According to HISS + one-dimensional multiphonon theory with HSE06 coupling, the V_Si–O_i center in zinc-blende Si0.5Ge0.5 (F-43m, No. 216) (ordered alloy, total magnetic moment 0 μB for q = 0 and 1 μB for q = -1) (remark: the same atoms are lower as another defect; other routes probably dominate; such values missed their lab check badly, and real capture can be far faster) has an electron capture cross-section σn at 300 K via direct multiphonon emission, defect charge q = 0 before capture of 9.3e-22 cm².

At the HISS + one-dimensional multiphonon theory with HSE06 coupling level, Ti on In's site next to a vacancy of In in bixbyite In2O3 (Ia-3) (on the In site with 6 O neighbours at a mean 2.18 Å and the In site with 6 O neighbours at a mean 2.19 Å, net spin 1 μB at charge +1 and 0 μB at charge 0) (remark: one charge is never the lowest (negative U); the host also self-traps holes; such values missed their lab check badly, and real capture can be far faster) shows a direct non-radiative multiphonon capture cross-section for holes at 300 K, defect initially in charge state 0 of 1.8e-16 cm².

According to HISS + one-dimensional multiphonon theory with HSE06 coupling, La on Hf's site next to interstitial Cu in monoclinic HfO2 (P21/c) (net spin 1 μB at charge -1 and 0 μB at charge -2) (remark: one charge is never the lowest (negative U); such values missed their lab check badly, and real capture can be far faster) has an electron capture cross-section σn at 300 K via direct multiphonon emission, defect charge q = -1 before capture of 2.8e-16 cm².

At the r²SCAN + one-dimensional multiphonon theory with HSE06 coupling level, the O_C–V_C center in 4H-silicon carbide (hk configuration on C sites, total magnetic moment 0 μ_B for q = +2 and 1 μ_B for q = +1) (remark: from an extrapolated curve; other routes probably dominate; such values missed their lab check badly, and real capture can be far faster) shows an electron capture cross-section σn at 300 K via direct multiphonon emission, defect charge q = +2 before capture of 1.5e-20 cm².

According to r²SCAN + one-dimensional multiphonon theory with HSE06 coupling, the Ir_Ti defect in rutile titanium dioxide (P42/mnm, No. 136) (spin magnetic moments of 2 and 1 μB in charge states +1 and 0, respectively) (remark: depends on the cell's size; other routes probably dominate; depends on where the coupling is taken; such values missed their lab check badly, and real capture can be far faster) has an electron capture cross-section σn at 300 K via direct multiphonon emission, defect charge q = +1 before capture of 6.7e-19 cm².

At the DD-r²SCAN + one-dimensional multiphonon theory with HSE06 coupling level, the As_Si–Pt_Si center in diamond cubic silicon (Fd-3m, No. 227) (spin magnetic moments of 0 and 1 μB in charge states +1 and 0, respectively) (remark: the carrier changes its orbital on the way; from an extrapolated curve; other routes probably dominate; such values missed their lab check badly, and real capture can be far faster) shows a direct non-radiative multiphonon capture cross-section for holes at 300 K, defect initially in charge state 0 of 7.3e-20 cm².

At the r²SCAN + one-dimensional multiphonon theory with HSE06 coupling level, Li on Ga's site next to Mg on Ga's site in wurtzite GaN (P63mc) (net spin 2 μB at charge +1 and 1 μB at charge 0) (remark: the same atoms are lower as another defect; the spin is unsure; other routes probably dominate; such values missed their lab check badly, and real capture can be far faster) shows an electron capture cross-section σn at 300 K via direct multiphonon emission, defect charge q = +1 before capture of 1.2e-21 cm².

At the HSE06 + one-dimensional multiphonon theory level, the Cr_La defect in hexagonal lanthanum oxide (spin magnetic moments of 3 and 4 μB in charge states 0 and -1, respectively) (remark: the carrier changes its orbital on the way; one vibration describes it poorly; from an extrapolated curve; depends on where the coupling is taken; such values missed their lab check badly, and real capture can be far faster) shows an electron capture cross-section σn at 300 K via direct multiphonon emission, defect charge q = 0 before capture of 4.4e-16 cm², an electron capture cross-section σn at 150 K via direct multiphonon emission, defect charge q = 0 before capture of 3.6e-16 cm², an electron capture cross-section σn at 450 K via direct multiphonon emission, defect charge q = 0 before capture of 5.4e-16 cm², an electron trapping coefficient at 300 K via direct multiphonon emission, trap charge state 0 prior to capture of 5e-09 cm³/s and a thermal activation energy of σn near 300 K, electron capture at q = 0 of 0.01 eV.

At the DD-r²SCAN + one-dimensional multiphonon theory with HSE06 coupling level, the C_Al defect in alpha-alumina (R-3c, No. 167) (spin magnetic moments of 1 and 2 μB in charge states -2 and -3, respectively) (remark: one charge is never the lowest (negative U); the spin is unsure; such values missed their lab check badly, and real capture can be far faster) shows an electron capture cross-section σn at 300 K via direct multiphonon emission, defect charge q = -2 before capture of 1.6e-21 cm².

At the DD-r²SCAN + one-dimensional multiphonon theory with HSE06 coupling level, C on O's site in HfZrO4 (Pc) (on the O site with 1 Hf + 2 Zr neighbours at a mean 2.11 Å, net spin 0 μB at charge 0 and 1 μB at charge -1, in a metastable form at charge -1) (remark: one charge is never the lowest (negative U); a lower electronic state was found; one vibration describes it poorly; from an extrapolated curve; other routes probably dominate; such values missed their lab check badly, and real capture can be far faster) shows an electron capture cross-section σn at 300 K via direct multiphonon emission, defect charge q = 0 before capture of 5.6e-17 cm².

According to HISS + one-dimensional multiphonon theory with HSE06 coupling, the N_O defect in rock-salt magnesium oxide (spin magnetic moments of 1 and 2 μB in charge states +2 and +1, respectively) (remark: one charge is never the lowest (negative U); a lower electronic state was found; one vibration describes it poorly; the carrier moves to other atoms on the way, and a lower barrier may exist; other routes probably dominate; such values missed their lab check badly, and real capture can be far faster) has an electron capture cross-section σn at 300 K via direct multiphonon emission, defect charge q = +2 before capture of 2e-15 cm².

According to r²SCAN + one-dimensional multiphonon theory with HSE06 coupling, the N_As–H_i center in ZB gallium arsenide (spin magnetic moments of 0 and 1 μB in charge states +1 and 0, respectively) (remark: such values missed their lab check badly, and real capture can be far faster) has an electron capture cross-section σn at 300 K via direct multiphonon emission, defect charge q = +1 before capture of 1.8e-13 cm².

According to DD-r²SCAN + one-dimensional multiphonon theory with HSE06 coupling, the Hf_In–V_Ga center in InGaZnO4 (IGZO) (P2/m, No. 10) (ordered-cation cell, In site, coordination number 6 (O), d_avg = 2.19 Å, M = 2 μB (q = 0), M = 1 μB (q = -1)) (remark: one charge is never the lowest (negative U); from an extrapolated curve; depends on where the coupling is taken; such values missed their lab check badly, and real capture can be far faster) has a direct non-radiative multiphonon capture cross-section for holes at 300 K, defect initially in charge state -1 of 2.4e-15 cm².

According to HSE06 + one-dimensional multiphonon theory, the C_i defect in m-zirconia (total magnetic moment 1 μB for q = +3 and 0 μB for q = +2, metastable configuration at q = +2) (remark: one charge is never the lowest (negative U); the host also self-traps holes; the repulsion is overstated; such values missed their lab check badly, and real capture can be far faster) has a direct non-radiative multiphonon capture cross-section for holes at 300 K, defect initially in charge state +2 of 4.9e-20 cm², a direct non-radiative multiphonon capture cross-section for holes at 150 K, defect initially in charge state +2 of 1.4e-21 cm², a direct non-radiative multiphonon capture cross-section for holes at 450 K, defect initially in charge state +2 of 3.2e-19 cm², a Cp (300 K, direct multiphonon capture, defect charge q = +2 before capture) of 3.1e-13 cm³/s and an apparent activation energy Eσ for hole capture at charge +2, from the cross-section near 300 K of 0.13 eV.

According to r²SCAN + one-dimensional multiphonon theory with HSE06 coupling, the N_B defect in h-boron nitride (P63/mmc, No. 194) (spin magnetic moments of 0 and 1 μB in charge states 0 and -1, respectively) (remark: the same atoms are lower as another defect; one vibration describes it poorly; such values missed their lab check badly, and real capture can be far faster) has an electron capture cross-section σn at 300 K via direct multiphonon emission, defect charge q = 0 before capture of 3.5e-22 cm².

At the DD-r²SCAN + one-dimensional multiphonon theory with HSE06 coupling level, the W_C defect in cubic diamond (carbon) (spin magnetic moments of 0 and 1 μB in charge states -2 and -3, respectively) (remark: an unsure charge correction; the repulsion is overstated; depends on where the coupling is taken; such values missed their lab check badly, and real capture can be far faster) shows an electron capture cross-section σn at 300 K via direct multiphonon emission, defect charge q = -2 before capture of 2.4e-22 cm².

At the DD-r²SCAN + one-dimensional multiphonon theory with HSE06 coupling level, the Ag_Zn–V_O center in zincite (zinc oxide) (spin magnetic moments of 0 and 1 μB in charge states +1 and 0, respectively) (remark: one charge is never the lowest (negative U); other routes probably dominate; such values missed their lab check badly, and real capture can be far faster) shows a direct non-radiative multiphonon capture cross-section for holes at 300 K, defect initially in charge state 0 of 2.3e-22 cm².

At the r²SCAN + one-dimensional multiphonon theory with HSE06 coupling level, the Zr_Si–O_i center in alpha-quartz silica (spin magnetic moments of 0 and 1 μB in charge states 0 and -1, respectively) (remark: a lower electronic state was found; from an extrapolated curve; such values missed their lab check badly, and real capture can be far faster) shows an electron capture cross-section σn at 300 K via direct multiphonon emission, defect charge q = 0 before capture of 4.9e-16 cm².

At the r²SCAN + one-dimensional multiphonon theory with HSE06 coupling level, the Hf_Ga defect in zinc-blende gallium phosphide (F-43m, No. 216) (spin magnetic moments of 0 and 1 μB in charge states +1 and 0, respectively) (remark: from an extrapolated curve; other routes probably dominate; such values missed their lab check badly, and real capture can be far faster) shows an electron capture cross-section σn at 300 K via direct multiphonon emission, defect charge q = +1 before capture of 1.5e-20 cm².

At the r²SCAN + one-dimensional multiphonon theory with HSE06 coupling level, Ru on In's site in zinc-blende InP (F-43m) (net spin 0 μB at charge +1 and 1 μB at charge 0) (remark: other routes probably dominate; such values missed their lab check badly, and real capture can be far faster) shows a direct non-radiative multiphonon capture cross-section for holes at 300 K, defect initially in charge state 0 of 3.3e-20 cm².

According to HSE06 + one-dimensional multiphonon theory, the Sb_N defect in w-aluminum nitride (spin magnetic moments of 1 and 0 μB in charge states +1 and 0, respectively) (remark: the carrier changes its orbital on the way; from an extrapolated curve; such values missed their lab check badly, and real capture can be far faster) has a direct non-radiative multiphonon capture cross-section for holes at 300 K, defect initially in charge state 0 of 9.1e-19 cm², a direct non-radiative multiphonon capture cross-section for holes at 150 K, defect initially in charge state 0 of 5.5e-19 cm², a direct non-radiative multiphonon capture cross-section for holes at 450 K, defect initially in charge state 0 of 2.2e-18 cm², a Cp (300 K, direct multiphonon capture, defect charge q = 0 before capture) of 8.4e-12 cm³/s and an apparent activation energy Eσ for hole capture at charge 0, from the cross-section near 300 K of 0.04 eV.